Compound & Space group & Case & Method & Remark & Work function change relative to the clean surface [eV] \\
\hline
cubic copper & Fm-3m & silver impurity atom on the (111) facet, unreconstructed (332) vicinal face, close-packed B ledges with triangular microfacets, 11.7 Å terraces, Ag(ad) in an hcp hollow on the terrace, one per 7.6 Å of ledge & PBEsol & converged only to about 0.04 eV & -0.37 \\
Ru & P63/mmc & solute Sn on the (0001) surface, unreconstructed, with the B step (close-packed, with a triangular microfacet), on the vicinal (01-19) surface with terraces 10.5 Å wide on average, between A and B steps in turn, one Sn per 8.1 Å of step, with Sn attached to the step as an adatom & PBEsol & converged only to about 0.04 eV & -0.05 \\